Compound, Space group, Functional, Result
monoclinic PdSe2Te, P2/c, DFT-r2SCAN, interband contribution to ε2 at 3 eV 8.4; interband contribution to ε2 at 5 eV 2.8
monoclinic CdCsScSe3, P21/m, r2SCAN+rVV10, ⟨q_Bader⟩(Cs) 0.80 e; ⟨q_Bader⟩(Cd) 0.67 e; ⟨q_Bader⟩(Sc) 1.81 e; ⟨q_Bader⟩(Se) -1.10 e
Sc2PdCuGa4, Amm2, DFT-r2SCAN, ⟨q_Bader⟩(Sc) 1.55 e; ⟨q_Bader⟩(Pd) -1.25 e; ⟨q_Bader⟩(Cu) -0.71 e; ⟨q_Bader⟩(Ga) -0.29 e
orthorhombic Au7Ga5Y, Imm2, DFT-r2SCAN, average Bader volume of Y 15.1 Å³; average Bader volume of Au 21.8 Å³; average Bader volume of Ga 12.9 Å³
ScGe, I41/amd, DFT-r2SCAN, Sc 3d electron count per atom (filled states) 1.9; Sc 3d-band center vs. EF (occupied states) -1.88 eV; Ge 4s electron count per atom (filled states) 1.4; Ge 4s-band center vs. EF (occupied states) -9.03 eV; Ge 4p electron count per atom (filled states) 3.1; Ge 4p-band center vs. EF (occupied states) -3.07 eV
orthorhombic CoMg2O8V2, Cmce, r2SCAN+U, electron effective mass me* along the a direction 3.6 m0; electron effective mass along [001] 5.1 m0; effective electron mass in the b direction 19 m0
ScHfZr2, R3m, DFT-r2SCAN, zz component of the Sc electric-field-gradient tensor in its principal axis system -1.49 ×10²¹ V/m²; Sc-site field-gradient asymmetry parameter 0.00; Sc NQCC (absolute value) 7.91 MHz; max. NQR freq. (Sc) 1.69 MHz; zz component of the Hf electric-field-gradient tensor in its principal axis system 12.9 ×10²¹ V/m²; Hf-site field-gradient asymmetry parameter 0.00
SrCaLaBiO6, Pc, DFT-r2SCAN, K0 119 GPa